First-principles data

When a surface Mo atom (bonded to 10 Mo, and to F and Ta of the adsorbate; level with the adsorbate-free surface's top heavy atom) beside intact adsorbed TaF5 on bare Mo(110) (coverage 0.89 per nm²) is calculated with r2SCAN+rVV10 (remark: partly dissociated, with a bond stretched by over 18%), the shortest Mo-Mo bond distance is 2.66 Å, the maximum Mo–Mo bond length is 3.27 Å, the surface–adsorbate Mo–F bond length is 2.24 Å and the surface–adsorbate Mo–Ta bond length is 2.58 Å.